Calculated properties

La2Cu4AlSn3 (space group C222, no. 21), Zn substituting for Sn (Zn_Sn) (4-fold site), 1 in 9
functional: optB88-vdW
D(E) averaged from about 0.4 eV below to about 0.4 eV above E_F: 0.428 states/eV per atom